crystal; symmetry; system; method; remark; result
Sn₀.₅La₀.₅Te; No. 225; substitutionally disordered alloy; r²SCAN+rVV10; The cell didn't keep the structure that is given, since its atoms moved up to 2.1 Å from their sites and it was strained by 4%, so its values are those of a distorted form; volume 35.2 Å³ per atom
(0 0 1)-oriented Mg₂TeS surface; No. 122; top layer half a layer of Mg, then TeS; r²SCAN+rVV10; -; "filled surface states above valence top 0.24 eV; empty surface states below conduction bottom 0.18 eV; tensile surface stress averaged over directions -0.3 N/m"